{"formula": "β-Ga2O3", "sg": "C2/m", "case": "N on O's site next to Si on Ga's site", "xc": "HSE06", "metastable (4+/3+) transition level above the valence band [eV]": 1.27, "metastable (4+/3+) transition level below the conduction band [eV]": 2.91}
{"formula": "calcium selenogallate", "sg": "I422, No. 97", "case": "fluorine-on-selenium substitution", "xc": "r²SCAN+rVV10 with HSE06 band edges", "remark": "further charges may be stable", "full width at half maximum of the emission band at 300 K for hole capture at charge -1 [eV]": 0.47}
{"formula": "beta-La2WO6", "sg": "P212121", "case": "interstitial La", "xc": "HSE06", "(3+/2+) triple donor level above the valence band [eV]": 3.40, "(3+/2+) triple donor level below the conduction band [eV]": 1.35}
{"formula": "AgCu2PS4", "sg": "Pmn2_1, No. 31", "case": "interstitial copper", "xc": "r²SCAN with HSE06 band edges", "remark": "further charges may be stable", "(+/-) transition level above the valence band [eV]": 1.69, "(+/-) transition level below the conduction band [eV]": 0.73}